1. CrB-type niobium monoboride (100) surface, 8.2 Å thick film: DFT-r2SCAN mean nearest-neighbor separation 2.073 Å, film thickness t from the outermost nuclear positions 6.419 Å, minimum interatomic distance 1.779 Å
2. Pt<sub>4</sub>S<sub>3</sub>Se<sub>5</sub> (Pm), sheet, 1-layer: r2SCAN+D3(BJ) (remark: doubtful) IP 5.99 eV
3. FeNi<sub>5</sub> (110) surface (P4/mmm), 3.5 Å thick film: DFT-r2SCAN magnetic moment per atom 1.15 μB per atom
4. Rh7Ni2 (P-31m), (10-10) surface, 7.9 Å film: r2SCAN+rVV10 work function Φ 4.46 eV